Calculated properties

## MnFe4Al3 in P4/mmm
r²SCAN results
free-carrier plasma frequency: 2.54 eV
RMS Fermi velocity: 2.58 ×10⁵ m/s
ρλ: 22.7 ×10⁻¹⁶ Ω m²
smallest intraband plasma frequency: 2.48 eV
ω$_p$,max: 2.57 eV
resistivity × MFP along the best axis: 19.9 ×10⁻¹⁶ Ω m²

## BiPtPd$_6$ in P4/mmm
r²SCAN results
computed band gap: 0.00 eV

## La3Pt2Al9 in Immm
r²SCAN results
absorptive part of the interband relative permittivity at 0.5 eV: 44
absorptive part of the interband relative permittivity at 0.75 eV: 30
absorptive part of the interband relative permittivity at 1 eV: 28
absorptive part of the interband relative permittivity at 1.25 eV: 29
absorptive part of the interband relative permittivity at 1.5 eV: 30
absorptive part of the interband relative permittivity at 2 eV: 26

## LiGe$_2$N$_3$ in Cmc2$_1$
r²SCAN results
electric field gradient V$_{zz}$ at Li: -0.131 ×10²¹ V/m²
EFG asymmetry (Li): 0.88
magnitude of the Li quadrupole coupling constant: 0.127 MHz
highest zero-field quadrupole resonance frequency of the Li nuclei: 0.071 MHz
electric field gradient V$_{zz}$ at Ge: -8.24 ×10²¹ V/m²
EFG asymmetry (Ge): 0.10